Simulation summary

amorphous SiO2 with 4.1 OH per nm², etch step (*O)SiF3 + CHF3(g) → *OCHF2 + SiF4(g) (CHF3 breaking the last Si-O back bond; once the site has reacted with 2 HF), at the Si that starts bonded to F at 1.56, F at 1.57, F at 1.57 and O at 1.60 Å, whose 1.60 Å bond breaks, 1.45 nm² cell by rev-vdW-DF2//r2SCAN+rVV10 (remark: r2SCAN+rVV10 missed its lab check on barriers; one patch of a glass that a learned potential made; one site of one small amorphous model; the saddle may be that of another motion; the surface is metastable, as it has a lower form) → activation energy from the adsorbed state 1.99 eV, transition-state energy relative to the separated reactants 1.73 eV, E$_a$,rev (from adsorbed products) 1.80 eV, overall activation barrier including desorption (largest uphill energy difference from any state to a later one) 1.99 eV
monoclinic Ga$_2$O$_3$, Ga-site Ca, charge 0, spin 1/2, on the Ga site with 6 O at a mean 2.00 Å, about C1 symmetry, nucleus: Ga with 6 O at 1.94 to 2.08 Å, 4.41 Å from the atom with the most spin by DFT-HSE06 (remark: the isotropic part lacks core polarization) → smallest-magnitude principal value of the ⁶⁹Ga hyperfine tensor -6.98 MHz, middle principal value of A(⁶⁹Ga) by magnitude -8.97 MHz, largest-magnitude principal value of the ⁶⁹Ga hyperfine tensor -9.23 MHz
gas-phase ion-pair formation e⁻ + GaCp3 → GaCp2⁺ + Cp⁻ + e⁻ by PBE0-D3(BJ)//ωB97X-D3(BJ) (remark: not checked against measurements) → E$_{th}$ (thermochemical, 0 K) 6.51 eV
monoclinic ZrO$_2$, Zr-site Tc, net magnetization 1 μB (q = -2), 2 μB (q = -3) by DFT-r2SCAN (remark: the spin is unsure; a lower electronic state was found; one charge is never the lowest (negative U); one charge would lose its carrier to a band; such values missed their lab check) → reorganization energy in charge state -2, from the optimized geometry of charge state -3 1.67 eV